Calculated properties

Compound  Symmetry  System  Method  Remark  Result
hexagonal La2O3  -  F_O–Hf_La complex, charge +2, on the O site with 6 La at 2.73 Å, atom: Hf with 6 O at 2.04 to 2.20 Å, part of the defect  DFT-r2SCAN  -  Bader charge of Hf (ground state) 2.58 e
non-crystalline In–Ga–Zn oxide with [In]:[Ga]:[Zn] = 2:1:3  -  O atom (bonded to 1 In, 1 Ga and 1 Zn; 2.69 Å from the defect) at an O vacancy (charge +2; the missing O was bonded to 3 In and 1 Zn; nearest metals In at 2.3 Å, In at 2.3 Å, In at 2.4 Å, Zn at 2.8 Å and Zn at 3.3 Å)  HSE06 on r²SCAN geometries  such values missed their lab check; a learned potential made the glass  quadrupole coupling C_Q of ¹⁷O 5.60 MHz
reaction H2* → 2 H* on Si-terminated IrSi(011) (axes b < a < c) precovered with 12.7 H per nm²  -  slab area 1.57 × 10⁻¹⁴ cm² per cell  rev-vdW-DF2  this method missed its lab check on clean surfaces' barriers; DFT didn't follow the whole path; the clean surface's value is doubtful  energy of the transition state less that on the clean surface, both relative to the gas -0.27 eV
orthorhombic rhodium silicide (RhSi)  Pnma  C_i defect, in 1 bar CH4 + 1 bar H2, provided no compound precipitates  r²SCAN+rVV10 on rescaled r²SCAN geometries  not checked against measurements  log10 of the solubility in C atoms per host atom (100 °C) -50.4; log10 of the solubility in C atoms per host atom (400 °C) -25.7; log10 of the solubility in C atoms per host atom (800 °C) -13.9
CH3C(=NCH3)NHCH3* → CH3C(NCH3)2* + H* over Co/Si-terminated CoSi2 (110)  -  HMe-amd: N,N'-dimethylacetamidine, Me-amd: N,N'-dimethylacetamidinate  RPBE//rev-vdW-DF2  -  activation barrier from the adsorbed reactant 0.63 eV; energy of the transition state relative to the gas-phase reactant 0.14 eV
Ta2Si  I4/mcm  free-standing 0.49 nm diameter [001] nanowire, 6 atoms per repeat, as Ta4Si2  PBEsol on rescaled r²SCAN geometries  run without spin, though it may be magnetic  density of states at the Fermi level (broadened, with the Fermi level inside its gap) 0.660 states/(eV atom)
initially bare Au(111), after adsorbing 13.7 Cl per nm²  -  reaction 1/2 Cl2(g) → Cl(surface), 0.87 nm² cell  RPBE//r²SCAN+rVV10  r2SCAN+rVV10 missed its lab check; a rebuilt layer, which a real surface needn't reach  mean reaction energy (from zero up to this coverage) -0.35 eV; mean reaction energy (from 10.3 per nm² up to this coverage) -0.15 eV
Sc in place of one Ni atom 4.4 Å below the Ni-terminated δ-Ni2Si(100) surface  -  axes b < a < c  BEEF-vdW on rescaled rev-vdW-DF2 geometries  the same calculation in rev-vdW-DF2 missed its lab check on pure metals; the clean slab may be magnetic  substitution energy (Sc taken from solid Sc, Ni returned to ferromagnetic solid Ni) 0.23 eV
homogeneous gas reaction in which TiH3Br and SiH4 swap ligands to yield TiH4 and SiH3Br  -  -  collision-limit rate theory on CCSD(T)//ωB97X-D3(BJ)  not checked against measurements; no saddle was found, and the real rate may be far lower  log10 of an upper bound on the rate constant in cm³ molecule⁻¹ s⁻¹ (100 °C, high-pressure limit) -29.0; log10 of an upper bound on the rate constant in cm³ molecule⁻¹ s⁻¹ (200 °C, high-pressure limit) -24.8; log10 of an upper bound on the rate constant in cm³ molecule⁻¹ s⁻¹ (300 °C, high-pressure limit) -22.1; log10 of an upper bound on the rate constant in cm³ molecule⁻¹ s⁻¹ (400 °C, high-pressure limit) -20.2
O vacancy in amorphous In-Ga-Sn-Zn oxide (In:Ga:Sn:Zn = 2:1:1:2)  -  averaged across sites  DFT-r2SCAN  a learned potential made the glass; not checked against measurements; the RPA puts such levels lower in energy; some of its traps are shallow in r2SCAN, and may ionise in a larger cell  transition level below conduction band (+2/0) -0.56 eV; transition level below conduction band (+2/0, after any downhill hop at each charge) -0.74 eV; transition level below conduction band (+2/0, with both charges kept at one site) -0.38 eV
adsorbate-free AlN(10-10)  -  etch step CF3I(g) → CF2 (on 1 Al) + F (on 1 Al) + I (on 1 Al), where the CF2 is held only through its F, with no bond from its C to the surface (CF3I breaking its C-I bond), simulation box with 0.93 nm² in-plane area  r²SCAN+rVV10  not checked against measurements; a far lower form of the product probably exists  reverse barrier 1.04 eV
gas-phase reaction Ta(CH3)3Cl2 + N2H4 → Ta(NH2NH)(CH3)2Cl2 + CH4  -  -  CCSD(T)//ωB97X-D3(BJ)  the same calculation in ωB97M-V missed its lab check on transition metals' reaction enthalpies  reaction enthalpy at 298 K -164.9 kJ/mol
H-terminated Ge(111) (one H per surface Ge atom)  -  etch step (*Ge)SiH2(OH) + HF(g) → *GeH + SiH2F(OH)(g) (HF breaking the last Si-Ge back bond), simulation box with 1.25 nm² in-plane area  HSE06-D3(BJ)//r²SCAN+rVV10  its k-points omit Γ, so the gap may be too wide  lowest unoccupied level of the slab (after the step, with any gaseous product gone, relative to vacuum) -3.06 eV
the reaction CO* → C* + O* on Al/Ru-terminated RuAl(110)  -  -  harmonic transition-state theory on RPBE//rev-vdW-DF2  -  log10 of the forward rate constant in s⁻¹ (200 °C) -10.2; log10 of the forward rate constant in s⁻¹ (300 °C) -6.3; log10 of the forward rate constant in s⁻¹ (400 °C) -3.6; log10 of the backward rate constant in s⁻¹ (300 °C, per site at unit coverages) -1.7; log10 of the reaction probability per collision from the gas (300 °C) -5.8
Zn-Si co-doped wurtzite GaN with 16.7% Zn and 16.7% Si on the cation sites  -  (0001) film with εxx = εyy = 0% in the film plane, one Ga32Zn8Si8N48 SQS supercell, all dipoles reversed together via the layered hexagonal structure  r²SCAN+rVV10  not checked against measurements  switching barrier 565.2 meV per formula unit; energy of the reversed state relative to the start, with the dopants left in place 1.9 meV per formula unit; spontaneous polarization (half the charge switched along c) 137.2 μC/cm²
parallel-plate capacitor of wurtzite-type Al0.67Sc0.33N(0001) with both Mo(110) plates grounded  -  8 cation planes thick, ordered alloy with zigzag chains of the rarer cation, bcc Mo strained to fit the film, abrupt single-domain model, with W in place of the metal of the electrode's first plane at its top interface, polarized toward the top interface  TASK on r²SCAN+rVV10 geometries  not checked against measurements  out-of-plane electric field in the film (negative if it opposes the polarization) 2.6 MV/cm